DFT results

At the r2SCAN level, In3Pd2Y12 (I4/mmm) shows a density of 5.54 g/cm³, an energy above competing phases of 29 meV/atom, a cohesive energy of 4.27 eV/atom and a states at Fermi level of 0.81 per eV per atom.
At the r²SCAN+U level, Cr5F12 (C2/m) shows a density of 3.23 g/cm³ and an energy above competing phases of 63 meV/atom.
At the r2SCAN level, Th2TcN3 (Immm) shows a density of 11.20 g/cm³, an energy above competing phases of 8 meV/atom, a cohesive energy of 6.89 eV/atom and a states at Fermi level of 0.22 per eV per atom.
At the r²SCAN+rVV10 level, TcTa2Ti (P4mm) shows a density of 12.80 g/cm³, an energy above competing phases of 63 meV/atom, a cohesive energy of 7.33 eV/atom and a states at Fermi level of 0.96 per eV per atom.
At the PBE level, MnRbSe2 (I-4m2) shows a density of 4.31 g/cm³, an energy above competing phases of 128 meV/atom, a cohesive energy of 3.15 eV/atom and a states at Fermi level of 0.51 per eV per atom.
When MnO (rocksalt, Fm-3m) is measured, the density is 5.45 g/cm³. At the r²SCAN+U level, wurtzite MnO (P63mc) shows a density of 4.43 g/cm³ and an energy above competing phases of -101 meV/atom.
At the r2SCAN level, NiLa2H6 (P21/m) shows a density of 5.03 g/cm³, an energy above competing phases of 34 meV/atom and a cohesive energy of 3.53 eV/atom.
According to r2SCAN, ScLiAs (P63/mmc) has a density of 4.27 g/cm³, an energy above competing phases of 95 meV/atom, a cohesive energy of 3.83 eV/atom and a states at Fermi level of 0.47 per eV per atom.
According to r²SCAN+rVV10, RuLiF4 (Cmmm) has a density of 4.62 g/cm³, an energy above competing phases of 46 meV/atom and a cohesive energy of 4.29 eV/atom.
At the r²SCAN+U level, Al3Sc4FeO12 (P-6m2) shows a density of 3.99 g/cm³ and an energy above competing phases of 29 meV/atom.
At the r2SCAN level, IrCo2TaH (P4/mmm) shows a density of 15.24 g/cm³, an energy above competing phases of 67 meV/atom, a cohesive energy of 5.59 eV/atom and a states at Fermi level of 0.22 per eV per atom.
As measured, Pt5Al3 (Pbam) has a density of 15.342 g/cm³ (X-ray). At the PBE level, Pt5Al3 (Cmmm) shows a density of 14.72 g/cm³, an energy above competing phases of 4 meV/atom, a cohesive energy of 5.65 eV/atom and a states at Fermi level of 0.32 per eV per atom.